Simulation summary

With r2SCAN, we obtain for the (010) face of Sr2Cu [Pnma, #62] (4.3 Å film) a density of states within about 0.2 eV of the Fermi level of 0.739 states/eV per atom.
With WC, we obtain for Re substituting for Sn in Au5Sn [R32] (1 in 4) a density of states within about 0.4 eV of the Fermi level of 0.444 states/eV per atom.
Calculations on a neutral sulfur monovacancy in PdS (palladium sulfide) [P-3m1, #164] (under +2% of biaxial strain in the (0001) plane, 36-atom cell) with PBEsol yield a mean outward shift of the defect site's first shell of neighbours of -0.279 Å and a largest shift of a host atom of 0.354 Å.
Calculations on a (110) film of TiPt (about 8 Å thick, with Ni for the outermost Pt) with PBEsol yield a mean distance to the nearest neighbour of 2.472 Å, a height between the outermost atoms of 6.590 Å and a distance from a replaced site to the nearest atom of the rest of the film of 2.272 Å.
Calculations on neutral antisite zinc on the platinum sublattice in ScPt2Zn [P4/mmm, #123] (32-atom cell) with r2SCAN yield a mean outward shift of the defect site's first shell of neighbours of -0.002 Å and a largest shift of a host atom of 0.095 Å.
With r2SCAN, we obtain for a (0001) film of Pd3Cu (about 9 Å thick, with Au for the outermost Cu) a density of states within about 0.2 eV of the Fermi level of 1.178 states/eV per atom.
With r2SCAN+SOC, we obtain for antimony replacing copper in Cu3Au-type PtCu3 (1 in 24) a substitution energy of -0.18 eV.
Calculations on the (001) face of Rh4Co [C2/m, #12] (11.2 Å film) with EV93 yield a density of states within about 0.2 eV of the Fermi level of 1.610 states/eV per atom, a spin polarisation near the Fermi level of -6.63 % and a largest spin moment on one atom of 1.842 μB.
Calculations on copper replacing molybdenum (10-fold site) in MoAl4 [Cm, #8] (1 in 6) with PBEsol yield a substitution energy of 1.47 eV.
With SCAN+rVV10, we obtain for the (100) surface of SrMgSn [Pnma] (12.1 Å film) a calculated band gap of 0.00 eV.
With PBEsol, we obtain for Sr4Sb2O [I4mm, #107] (remark: without LO-TO splitting) a top optical phonon of 299 cm-1.
Calculations on the (100) face of TiBi4 [P4/mcc, #124] (13.9 Å film) with HSE06 yield a calculated band gap of 0.00 eV.
With r2SCAN, we obtain for Y2MnGa3 [P63/mmc, #194] a lattice constant a of 5.595 Å, a lattice constant c of 8.587 Å, a density of 6.305 g/cm³, a mean distance to the nearest neighbour of 2.829 Å and a shortest distance between two atoms of 2.697 Å.
With r2SCAN+SOC, we obtain for VZnCd2Ga3 [C2/m, #12] an energy of formation of 0.00 eV/atom.
With TM, we obtain for a neutral fluorine monovacancy (6-fold site) in Rb2PdF5 [P4/mmm, #123] (32-atom cell, from the pure elements) (remark: doubtful: it includes the strain energy of another functional's geometry) a defect formation energy of 2.69 eV.
Calculations on Mo3NiB3 [Cmcm, #63] with r2SCAN yield a lattice constant a of 3.178 Å, a lattice constant b of 8.409 Å and a lattice constant c of 10.73 Å.